First-principles data

[r2SCAN+rVV10] PbHgS2 (space group R3m), As substituting for S (3-fold site), 12.5% As: lattice constant a = 4.060 Å, lattice constant c = 22.82 Å, mean distance from the doped site to its 3 nearest neighbours = 2.599 Å, change in volume per atom = 1.147 %
[PBE] monoclinic Si5C2Ge3 (space group #5), phosphorus replacing germanium (site 1 of 2), 1 out of 9: computed widest gap near the Fermi level = 0.507 eV, computed gap between filled and empty levels = 0.000 eV
[PBEsol] TiPdSi2 (space group Pmn21), Al substituting for Si (next to 4 Pd, 4 Si and 3 Ti), 1 in 16 (remark: doubtful: the average over energy may be far from the value at the Fermi level itself, and can even change the other way): density of states within about 0.4 eV of the Fermi level = 0.440 states/eV per atom
[PBE0@PBE] α-PbF2 (space group #62): computed smallest direct gap = 6.548 eV; vs experiment: PbF2 (CaF2 type, Fm-3m): band gap 5.0 eV (approximate)